Compound & Case & Functional & Remark & Result \\
\hline
amorphous Ga-Zn-O with Ga:Zn = 1:2 & O atom (bonded to 4 Zn; 3.81 Å from the defect) at interstitial H (charge -1; as a hydroxyl; nearest metals Ga at 2.3 Å, Zn at 2.4 Å, Ga at 2.7 Å, Ga at 2.8 Å and Zn at 2.9 Å) & HSE06 on r2SCAN geometries & such values missed their lab check; a learned potential made the glass; metals trap two of the electrons, and in HSE06 such forms are almost never as stable as charge +1 & ¹⁷O quadrupole coupling constant (C_Q) -2.78 MHz \\
amorphous In-Ga-O with In:Ga = 3:1 & O atom (bonded to 4 In; 3.27 Å from the defect) at an O vacancy holding two H (charge +2; as one H on metal and a hydroxyl; the missing O was bonded to 3 In; nearest metals In at 1.8 Å, In at 2.2 Å, In at 2.3 Å, In at 3.7 Å and In at 3.7 Å) & HSE06 on r2SCAN geometries & such values missed their lab check; a learned potential made the glass; the sign means little, as η is near 1 & ¹⁷O quadrupole coupling constant (C_Q) -0.67 MHz \\
amorphous In-Ga-Zn oxide (In:Ga:Zn = 1:1:2) & O atom (bonded to 4 Zn; 3.06 Å from the defect) at interstitial H (charge -1; as H on metal; nearest metals Ga at 1.6 Å, Zn at 2.1 Å, Zn at 3.0 Å, In at 3.2 Å and Zn at 3.3 Å) & LAK on r2SCAN geometries & such values missed their lab check; a learned potential made the glass; usually not the lowest form at this charge; includes a lasting rearrangement of the glass; the sign means little, as η is near 1 & ¹⁷O quadrupole coupling constant (C_Q) 1.13 MHz \\
amorphous In-Zn oxide (In:Zn = 1:1) & O atom (bonded to 3 In and 1 Zn at 1.93 to 2.27 Å), defect-free, quenched sample 3 & LAK on r2SCAN geometries & such values missed their lab check; a learned potential made the glass & ¹⁷O quadrupole coupling constant (C_Q) 1.99 MHz \\
amorphous InGaZnO4 of low density (5.24 g/cm³) & O atom (bonded to 2 In and 1 Ga; 3.11 Å from the defect) at an O vacancy (charge 0; the missing O was bonded to 2 In and 2 Zn; nearest metals In at 1.5 Å, Zn at 2.3 Å, In at 2.3 Å, Zn at 3.3 Å and Ga at 3.4 Å) & DFT (r2SCAN) & such values missed their lab check; a learned potential made the glass & ¹⁷O quadrupole coupling constant (C_Q) 5.16 MHz; asymmetry parameter of the nuclear quadrupole interaction 0.20 \\
amorphous In-Ga-Zn oxide (In:Ga:Zn = 1:2:1) & O atom (bonded to 2 In and 1 Ga at 1.83 to 2.13 Å), defect-free, quenched sample 2 & HSE06 on r2SCAN geometries & such values missed their lab check; a learned potential made the glass & ¹⁷O quadrupole coupling constant (C_Q) 5.41 MHz \\
amorphous Ga-Zn oxide (Ga:Zn = 5:1) & O atom (bonded to 2 Ga and 1 Zn; 3.32 Å from the defect) at an O vacancy (charge +2; the missing O was bonded to 1 Ga and 2 Zn; nearest metals Ga at 2.3 Å, Zn at 2.9 Å, Ga at 2.9 Å, Zn at 2.9 Å and Ga at 3.3 Å) & HSE06 on r2SCAN geometries & such values missed their lab check; a learned potential made the glass & ¹⁷O quadrupole coupling constant (C_Q) 5.73 MHz \\
amorphous In-Ga-Zn-O (In:Ga:Zn = 2:1:1) & O atom (bonded to 3 In; 3.22 Å from the defect) at an O vacancy (charge +2; the missing O was bonded to 2 In and 1 Zn; nearest metals In at 2.5 Å, In at 2.5 Å, Zn at 2.6 Å, Ga at 2.7 Å and Ga at 3.4 Å) & LAK on r2SCAN geometries & such values missed their lab check; a learned potential made the glass & ¹⁷O quadrupole coupling constant (C_Q) 5.07 MHz \\